First-principles data

gallium phosphide GaP, Cd–Mg defect pair (Cd_Ga–Mg_Ga), charge -1, spin 1/2, about Cs symmetry, nucleus: P with 4 Ga at 2.36 to 2.37 Å, 7.72 Å from the atom with the most spin; HSE06 (remark: the isotropic part lacks core polarization); smallest-magnitude principal value of the ³¹P hyperfine tensor: 2.91 MHz; intermediate-magnitude principal value of the ³¹P hyperfine tensor: 3.48 MHz; ³¹P principal hyperfine coupling constant (largest in magnitude): 42.3 MHz
indium phosphide InP, Pt atom occupying an In lattice site, charge +1, spin 1, about Cs symmetry, nucleus: P with 1 Pt at 2.35 Å and 3 In at 2.59 to 2.63 Å, 2.35 Å from the atom with the most spin, mean of 2 alike; HSE06 (remark: the ground state is unsure; the isotropic part lacks core polarization); smallest-magnitude principal value of the ³¹P hyperfine tensor: 45.8 MHz; intermediate-magnitude principal value of the ³¹P hyperfine tensor: 63.8 MHz; ³¹P principal hyperfine coupling constant (largest in magnitude): 135 MHz